Computed values

Compound, Method, Remark, Result
HoRh(110) on top of MgTa2O6(101), r2SCAN+rVV10, this method failed a lab check: work of separation, work of separation per unit area 1.80 J/m2
"SrCl2(111) on top of HfS2(0001), coincidence cell 2", r2SCAN+rVV10, -, work of separation per unit area 0.178 J/m2; minimum distance across the interface d_min 3.25 Å; interface dipole potential -0.0119 eV
Fd-3m La2Zr2O7(110) on F-43m BN(110), r2SCAN+rVV10, -, work of separation per unit area 1.06 J/m2; minimum distance across the interface d_min 1.46 Å; interface dipole potential -2.21 eV
Ti(0001) on top of cubic CdSe(110), r2SCAN+rVV10, this method failed a lab check: work of separation, work of separation per unit area 2.34 J/m2
"Fm-3m CaF2(110) on Pnma GdGaO3(100), fit 2", r2SCAN+rVV10, -, work of separation per unit area 1.30 J/m2; minimum distance across the interface d_min 2.21 Å; interface dipole potential -0.706 eV
InSe(0001) [P6_3/mmc] on top of Ba3Nb2O8(0001), r2SCAN+rVV10, -, work of separation per unit area 0.229 J/m2; minimum distance across the interface d_min 3.42 Å; interface dipole potential 0.450 eV
P4/nmm BiOCl(001) on I-42m Cu2CdSnS4(001), r2SCAN+rVV10, -, work of separation per unit area 0.416 J/m2; minimum distance across the interface d_min 2.84 Å; interface dipole potential -0.124 eV
"CdF2(110) on top of Ca2SnO4(101), coincidence cell 2", r2SCAN+rVV10, -, work of separation per unit area 1.47 J/m2; minimum distance across the interface d_min 2.17 Å; interface dipole potential 0.139 eV
"YCu5(10-10) on top of AlN(10-10), coincidence cell 2", r2SCAN+rVV10, this method failed a lab check: work of separation, work of separation per unit area 2.91 J/m2
"Ta(100) on top of YB4(001), coincidence cell 2", r2SCAN+rVV10, -, work of separation per unit area 5.47 J/m2; minimum distance across the interface d_min 2.18 Å; V_CPD -0.812 eV
ScS(100) on top of Zr(10-10), r2SCAN+rVV10, -, work of separation per unit area 2.00 J/m2; minimum distance across the interface d_min 2.49 Å; V_CPD -1.15 eV
BaSe(100) on top of cubic ZnS(100), r2SCAN+rVV10, -, work of separation per unit area 0.712 J/m2; minimum distance across the interface d_min 2.41 Å; interface dipole potential -1.61 eV